Simulation summary

rev-vdW-DF2 predicts that CF2 adsorbed on bare Pd(111) (coverage 0.95 per nm², intact) has a shortest C(adsorbate)-Pd(surface) bond length of 2.02 Å.